{"compound": "In2Te2ClBr", "space_group": "Cm", "method": "r²SCAN+D3(BJ)", "effective mass of electrons [m_e]": 0.33}
{"compound": "C10H8BrSb3O2", "space_group": "P21/m", "method": "r²SCAN+rVV10", "remark": "doubtful", "effective mass of electrons [m_e]": 1.97}
{"compound": "BBe2HO3", "space_group": "R-3c", "method": "DFT (LDA)", "effective mass of electrons [m_e]": 1.34}
{"compound": "Ba2BrSb", "space_group": "R-3m", "method": "rSCAN", "effective mass of electrons [m_e]": 0.42}
{"compound": "As2Br2SeTe", "space_group": "Pm", "method": "rVV10", "remark": "doubtful", "effective mass of electrons [m_e]": 0.22}
{"compound": "C6Si5Sn", "space_group": "R3", "system": "uniaxial strain ε = -3% along [0001]", "method": "DFT-r2SCAN", "effective mass of electrons [m_e]": 0.33}
{"compound": "AcLaSeTe3Tl2", "space_group": "C2/m", "method": "DFT-HSE06", "effective mass of electrons [m_e]": 0.65}
{"compound": "C16H12N2O8PtS4", "space_group": "P-1", "system": "pressure: 6 GPa", "method": "r²SCAN+rVV10", "effective mass of electrons [m_e]": 1.00}
{"compound": "C26H10F2N4S2", "space_group": "P-1", "system": "at 1 GPa", "method": "r²SCAN+D3(BJ)", "effective mass of electrons [m_e]": 1.11}
{"compound": "CdIn4P4S", "space_group": "R3m", "method": "DFT-r2SCAN", "effective mass of electrons [m_e]": 0.08}
{"compound": "lead mercury telluride (PbHg3Te4)", "space_group": "R3m", "method": "DFT-PBEsol", "effective mass of electrons [m_e]": 0.08}
{"compound": "AgAlO2 (silver aluminium oxide)", "space_group": "P6_3/mmc", "system": "[0001], [11-20] shear strain component = +4.5%", "method": "PBEsol+D3(BJ)", "effective mass of electrons [m_e]": 0.49}